Computed values

α-cristobalite SiO2(101) with 4.9 single silanols per nm², reaction O-AlMe2* + Me2NNH2 → O-AlMe(NHNMe2)* + CH4 (co-reactant's ligand exchange; following O-H* + AlMe3 → O-AlMe2* + CH4; the grafted Al is bonded to one O and one OH of the surface), 1.63 nm² cell by transition-state theory on rev-vdW-DF2//r2SCAN+rVV10 (remark: r2SCAN+rVV10 missed its lab check on barriers) → log10(kf/s⁻¹) at 100 °C starting from the adsorbed pre-reaction complex 3.6, log10(kf/s⁻¹) at 200 °C starting from the adsorbed pre-reaction complex 5.3, log10(kf/s⁻¹) at 300 °C starting from the adsorbed pre-reaction complex 6.4, log10(kf/s⁻¹) at 400 °C starting from the adsorbed pre-reaction complex 7.2